DFT results

thermal ALD of Ni2Si on Ni-terminated δ-Ni2Si(100) (axes b < a < c) from NiCp2, then SiHCl3, then H2, doses: 10 Pa for 2 s then 100 Pa for 10 s then 100 Pa for 10 s, with 5 s purges by a mean-field microkinetic model on r2SCAN+rVV10//rev-vdW-DF2 (worse than guessing on published processes) (remark: this model missed its lab check; the model has no sink for the precursor's carbon, so any that stays limits growth; some by-products' volatility is assumed; self-limited growth) → net number of Ni atoms deposited per unit area per cycle at 400 °C 1.4 atoms/nm², net number of Si atoms deposited per unit area per cycle at 400 °C 0.90 atoms/nm²